rev-vdW-DF2 gives an ordered monolayer of the thiol C7H8S (R-SH → RS* + ½ H2, R = benzyl) on adsorbate-free Ag(111) surface (4.63 molecules/nm², 2 per cell) (remark: not checked against measurements) a WF of the uncoated surface of 4.78 eV.
optB88-vdW on rev-vdW-DF2 geometries gives an ordered monolayer of the thiol C6H6S (R-SH → RS* + ½ H2, R = phenyl) on bare WC(0001), ending in W (3.9 molecules per nm², 2 per cell) (remark: not checked against measurements; noisy by about 0.05 eV) a WF of the uncoated surface of 5.10 eV.